Crystal  Symmetry  System  Functional  Remark  Result  experiment
(100) MgZn3O4 surface  I4/mmm, tetragonal  d_slab = 10.6 Å  PBEsol  -  E_surf 0.82 J/m²  -
monoclinic WO3  P21/c, monoclinic  titanium dopant on a tungsten site (site 2 of 2), substitution level 1/8  DD-PBE0  doubtful  calculated largest energy gap near the Fermi level 1.988 eV  undoped WO3 (P21/c): band gap 2.6 eV
Zn3Al4Ga  R-3m, rhombohedral  -  HISS  doubtful  Poisson's ratio (Hill) 0.247; polycrystalline longitudinal sound velocity 5.493 km/s; isotropic aggregate VS 3.185 km/s; Debye temperature from elastic wave velocities 419.0 K  -
(110) Y5IrZn4 surface  P4/mmm, tetragonal  d_slab = 7.4 Å  PBEsol  -  work function Φ 3.59 eV  -